DFT results

Within scalar-relativistic MP2, an isolated O⁰–Ta⁰ atom pair (state: lowest found, energy reference: free atoms) (remark: not checked against measurements) is found to have a pair potential V(r) at r = 0.2 Å of 9166.0 eV, a pair potential V(r) at r = 0.25 Å of 5599.0 eV, a pair potential V(r) at r = 0.3 Å of 3632.9 eV, a pair potential V(r) at r = 0.35 Å of 2422.0 eV, a pair potential V(r) at r = 0.4 Å of 1660.9 eV and a pair potential V(r) at r = 0.45 Å of 1174.2 eV. Within scalar-relativistic LDA, an isolated pair of neutral Y and Sb atoms (lowest electronic state found, relative to the separate atoms) (remark: not checked against measurements) is found to have a pair potential V(r) at r = 0.7 Å of 987.3 eV, a pair potential V(r) at r = 0.8 Å of 591.2 eV, a pair potential V(r) at r = 0.9 Å of 367.6 eV, a pair potential V(r) at r = 1 Å of 238.5 eV, a pair potential V(r) at r = 1.1 Å of 159.4 eV and a pair potential V(r) at r = 1.2 Å of 108.1 eV. an isolated Sr⁰–Sn⁰ atom pair (state: lowest found, energy reference: free atoms) was studied in scalar-relativistic ωB97M-V (remark: not checked against measurements), where its pair potential V(r) at r = 0.7 Å equals 963.0 eV, its pair potential V(r) at r = 0.8 Å equals 581.7 eV, its pair potential V(r) at r = 0.9 Å equals 360.2 eV, its pair potential V(r) at r = 1 Å equals 232.3 eV, its pair potential V(r) at r = 1.1 Å equals 155.1 eV and its pair potential V(r) at r = 1.2 Å equals 106.0 eV. an isolated Mn⁰–Pd⁰ atom pair (state: lowest found, energy reference: free atoms) was studied in scalar-relativistic ωB97M-V (remark: not checked against measurements), where its pair potential V(r) at r = 0.25 Å equals 11653.6 eV, its pair potential V(r) at r = 0.3 Å equals 7490.6 eV, its pair potential V(r) at r = 0.35 Å equals 5030.8 eV, its pair potential V(r) at r = 0.4 Å equals 3503.2 eV, its pair potential V(r) at r = 0.45 Å equals 2509.4 eV and its pair potential V(r) at r = 0.5 Å equals 1847.8 eV. an isolated O⁰–Ca⁰ atom pair (state: lowest found, energy reference: free atoms) was studied in scalar-relativistic Hartree-Fock (remark: not checked against measurements), where its pair potential V(r) at r = 0.1 Å equals 11724.3 eV, its pair potential V(r) at r = 0.125 Å equals 8227.5 eV, its pair potential V(r) at r = 0.15 Å equals 6061.3 eV, its pair potential V(r) at r = 0.2 Å equals 3561.0 eV, its pair potential V(r) at r = 0.25 Å equals 2234.2 eV and its pair potential V(r) at r = 0.3 Å equals 1482.7 eV. Within scalar-relativistic CCSD(T), an isolated He⁰–Bi⁰ atom pair (state: lowest found, energy reference: free atoms) (remark: not checked against measurements; lacks spin-orbit coupling, which matters here) is found to have a pair potential V(r) at r = 3.25 Å of 0.038 eV. Within scalar-relativistic Hartree-Fock, an isolated pair of neutral S and Bi atoms (lowest electronic state found, relative to the separate atoms) (remark: not checked against measurements; lacks spin-orbit coupling, which matters here) is found to have a pair potential V(r) at r = 1.6 Å of 14.47 eV, a pair potential V(r) at r = 1.8 Å of 4.845 eV, a pair potential V(r) at r = 2 Å of 0.828 eV and a pair potential V(r) at r = 2.2 Å of -0.515 eV. an isolated Be⁰–Cr⁰ atom pair (state: lowest found, energy reference: free atoms) was studied in scalar-relativistic LDA (remark: not checked against measurements), where its pair potential V(r) at r = 2.2 Å equals -1.170 eV. Within scalar-relativistic MP2, an isolated Si⁰–Ca⁰ atom pair (state: lowest found, energy reference: free atoms) (remark: not checked against measurements) is found to have a pair potential V(r) at r = 0.15 Å of 9940.2 eV, a pair potential V(r) at r = 0.2 Å of 5702.0 eV, a pair potential V(r) at r = 0.25 Å of 3598.1 eV, a pair potential V(r) at r = 0.3 Å of 2464.4 eV, a pair potential V(r) at r = 0.35 Å of 1756.2 eV and a pair potential V(r) at r = 0.4 Å of 1239.9 eV. an isolated pair of neutral Na and Mo atoms (lowest electronic state found, relative to the separate atoms) was studied in scalar-relativistic MP2 (remark: not checked against measurements), where its pair potential V(r) at r = 0.6 Å equals 514.4 eV, its pair potential V(r) at r = 0.7 Å equals 299.6 eV, its pair potential V(r) at r = 0.8 Å equals 187.7 eV, its pair potential V(r) at r = 0.9 Å equals 124.7 eV, its pair potential V(r) at r = 1 Å equals 84.78 eV and its pair potential V(r) at r = 1.1 Å equals 57.83 eV. Within scalar-relativistic PBE0, an isolated pair of neutral Ca and Te atoms (lowest electronic state found, relative to the separate atoms) (remark: not checked against measurements) is found to have a pair potential V(r) at r = 0.25 Å of 10668.0 eV, a pair potential V(r) at r = 0.3 Å of 6967.9 eV, a pair potential V(r) at r = 0.35 Å of 4700.0 eV, a pair potential V(r) at r = 0.4 Å of 3302.6 eV, a pair potential V(r) at r = 0.45 Å of 2403.4 eV and a pair potential V(r) at r = 0.5 Å of 1802.2 eV. an isolated H⁰–Lu⁰ atom pair (state: lowest found, energy reference: free atoms) was studied in scalar-relativistic MP2 (remark: not checked against measurements), where its pair potential V(r) at r = 1.3 Å equals 0.042 eV, its pair potential V(r) at r = 1.4 Å equals -1.239 eV and its pair potential V(r) at r = 1.5 Å equals -2.098 eV. an isolated Cu⁰–Mo⁰ atom pair (state: lowest found, energy reference: free atoms) was studied in scalar-relativistic LDA (remark: not checked against measurements), where its pair potential V(r) at r = 2.2 Å equals -2.317 eV. an isolated Rh⁰–Hf⁰ atom pair (state: lowest found, energy reference: free atoms) was studied in scalar-relativistic ωB97M-V (remark: not checked against measurements; lacks spin-orbit coupling, which matters here), where its pair potential V(r) at r = 1.8 Å equals -2.174 eV and its pair potential V(r) at r = 2 Å equals -4.002 eV. Within scalar-relativistic ωB97M-V, an isolated Rh⁰–Sb⁰ atom pair (state: lowest found, energy reference: free atoms) (remark: not checked against measurements) is found to have a pair potential V(r) at r = 0.8 Å of 637.0 eV, a pair potential V(r) at r = 0.9 Å of 400.5 eV, a pair potential V(r) at r = 1 Å of 258.1 eV, a pair potential V(r) at r = 1.1 Å of 168.1 eV, a pair potential V(r) at r = 1.2 Å of 108.7 eV and a pair potential V(r) at r = 1.3 Å of 69.52 eV. Within scalar-relativistic Hartree-Fock, an isolated N⁰–Cr⁰ atom pair (state: lowest found, energy reference: free atoms) (remark: not checked against measurements) is found to have a pair potential V(r) at r = 0.35 Å of 1005.6 eV, a pair potential V(r) at r = 0.4 Å of 726.7 eV, a pair potential V(r) at r = 0.45 Å of 534.0 eV, a pair potential V(r) at r = 0.5 Å of 391.6 eV, a pair potential V(r) at r = 0.6 Å of 210.0 eV and a pair potential V(r) at r = 0.7 Å of 112.9 eV. an isolated pair of neutral Be and Pb atoms (lowest electronic state found, relative to the separate atoms) was studied in scalar-relativistic Hartree-Fock (remark: not checked against measurements), where its pair potential V(r) at r = 0.45 Å equals 760.2 eV, its pair potential V(r) at r = 0.5 Å equals 567.9 eV, its pair potential V(r) at r = 0.6 Å equals 338.4 eV and its pair potential V(r) at r = 0.7 Å equals 205.9 eV. Within scalar-relativistic ωB97M-V, an isolated H⁰–Ag⁰ atom pair (state: lowest found, energy reference: free atoms) (remark: not checked against measurements) is found to have a pair potential V(r) at r = 0.6 Å of 56.47 eV, a pair potential V(r) at r = 0.7 Å of 31.10 eV, a pair potential V(r) at r = 0.8 Å of 17.21 eV, a pair potential V(r) at r = 0.9 Å of 9.195 eV, a pair potential V(r) at r = 1 Å of 4.394 eV and a pair potential V(r) at r = 1.1 Å of 1.457 eV. Within scalar-relativistic PBE0, an isolated Cr⁰–Te⁰ atom pair (state: lowest found, energy reference: free atoms) (remark: not checked against measurements) is found to have a pair potential V(r) at r = 1.3 Å of 48.08 eV, a pair potential V(r) at r = 1.4 Å of 31.51 eV, a pair potential V(r) at r = 1.5 Å of 20.71 eV, a pair potential V(r) at r = 1.6 Å of 13.04 eV, a pair potential V(r) at r = 1.8 Å of 4.052 eV and a pair potential V(r) at r = 2 Å of -0.005 eV. Within scalar-relativistic r²SCAN, an isolated Na⁰–Cr⁰ atom pair (state: lowest found, energy reference: free atoms) (remark: not checked against measurements) is found to have a pair potential V(r) at r = 0.15 Å of 9247.5 eV, a pair potential V(r) at r = 0.2 Å of 5272.1 eV, a pair potential V(r) at r = 0.25 Å of 3301.1 eV, a pair potential V(r) at r = 0.3 Å of 2231.8 eV, a pair potential V(r) at r = 0.35 Å of 1570.8 eV and a pair potential V(r) at r = 0.4 Å of 1091.2 eV. an isolated Al⁰–Xe⁰ atom pair (state: lowest found, energy reference: free atoms) was studied in scalar-relativistic r²SCAN (remark: not checked against measurements), where its pair potential V(r) at r = 0.25 Å equals 7475.7 eV, its pair potential V(r) at r = 0.3 Å equals 4987.3 eV, its pair potential V(r) at r = 0.35 Å equals 3452.5 eV, its pair potential V(r) at r = 0.4 Å equals 2436.0 eV, its pair potential V(r) at r = 0.45 Å equals 1768.1 eV and its pair potential V(r) at r = 0.5 Å equals 1318.7 eV. an isolated pair of neutral C and Mg atoms (lowest electronic state found, relative to the separate atoms) was studied in scalar-relativistic Hartree-Fock (remark: not checked against measurements), where its pair potential V(r) at r = 0.7 Å equals 78.24 eV, its pair potential V(r) at r = 0.8 Å equals 51.37 eV, its pair potential V(r) at r = 0.9 Å equals 35.55 eV, its pair potential V(r) at r = 1 Å equals 25.33 eV, its pair potential V(r) at r = 1.1 Å equals 18.12 eV and its pair potential V(r) at r = 1.2 Å equals 12.82 eV. an isolated S⁰–In⁰ atom pair (state: lowest found, energy reference: free atoms) was studied in scalar-relativistic ωB97M-V (remark: not checked against measurements), where its pair potential V(r) at r = 1.3 Å equals 32.74 eV, its pair potential V(r) at r = 1.4 Å equals 20.69 eV, its pair potential V(r) at r = 1.5 Å equals 12.34 eV, its pair potential V(r) at r = 1.6 Å equals 6.590 eV, its pair potential V(r) at r = 1.8 Å equals 0.141 eV and its pair potential V(r) at r = 2 Å equals -2.436 eV. an isolated pair of neutral Si and Au atoms (lowest electronic state found, relative to the separate atoms) was studied in scalar-relativistic LDA (remark: not checked against measurements), where its pair potential V(r) at r = 0.25 Å equals 10277.9 eV, its pair potential V(r) at r = 0.3 Å equals 6579.4 eV, its pair potential V(r) at r = 0.35 Å equals 4425.4 eV, its pair potential V(r) at r = 0.4 Å equals 3081.1 eV, its pair potential V(r) at r = 0.45 Å equals 2189.9 eV and its pair potential V(r) at r = 0.5 Å equals 1584.2 eV.